DFT results

Ti_4/Si(100)-p(2×2), clean, asymmetric dimers, lowest-energy structure found, unreacted with the surface by rev-vdW-DF2 (remark: the same calculation in r2SCAN+rVV10 missed its lab check; may include a change of the surface itself; an atom lies within the surface; a much lower form may have been missed; the flat form isn't level) -> binding energy per atom against isolated adatoms (positive if bound) -0.02 eV, energy per atom relative to the bulk metal -0.01 eV, binding energy per atom against free atoms (positive if bound) 5.39 eV